Simulation summary

Sc$_4$AuGa$_3$ in P4/mmm, No. 123, (103) surface; r2SCAN+rVV10; work function 3.84 eV
Nb$_3$N in Pnma, No. 62, (210) surface; r²SCAN; work function 4.10 eV